Computed values

interstitial H near the Si(111)/Si3N4 interface, 4.1 Å into the Si from interface 2, bonded to 2 Si at charge +1, bonded to 1 Si at charge -1
functional: HSE06
remark: one site in one model; this method missed its lab check
ε(+1/0) − E_VBM, Si: 0.86 eV
E_C − E_t (+1/0, Si): 0.27 eV
E_t − E_v (+1/0), a-Si3N4: 2.20 eV
trap level (+1/0) below E_C of a-Si3N4: 2.24 eV

reactant complex of the gas-phase ligand exchange Pt(acac)2 + BCl3 → Pt(acac)Cl + BCl2OC(CH3)(CHC(CH3)(O)), singlet; acac: acetylacetonate
functional: PBE0-D3(BJ)//ωB97X-D3(BJ)
remark: not checked against measurements
H(298 K) − ΣH(free reactants, 298 K): -12.8 kJ/mol